{"compound": "MoCo2Al", "space_group": "#225", "system": "90° spin-spiral state", "method": "DFT (PBEsol)", "density of states within about 0.4 eV of the Fermi level [states/eV per atom]": 1.071, "largest spin moment on one atom [μB]": 0.932, "energy relative to the parallel start [meV per Co atom]": 31.21}
{"compound": "Sb3AsS6", "space_group": "#11", "method": "rev-vdW-DF2", "theoretical smallest direct gap [eV]": 0.467}
{"compound": "CrAl", "space_group": "#221", "method": "r2SCAN meta-GGA", "remark": "not the ground state", "density [g/cm³]": 4.707, "mean distance to the nearest neighbour [Å]": 2.625, "lattice constant a [Å]": 3.032, "mean distance from the Cr site to its 8 nearest neighbours [Å]": 2.625}
{"compound": "GePS", "space_group": "#12", "method": "SCAN+rVV10", "density of states within about 0.2 eV of the Fermi level [states/eV per atom]": 0.284}